trigonal SnMo₄S₃Se₇ in P3m1, trigonal
functional: r2SCAN+rVV10
E_f: -0.48 eV per atom

trigonal ZrCo₂P₂ in P3̄m1, trigonal
functional: hybrid DFT (HSE06)
E_f: -0.76 eV per atom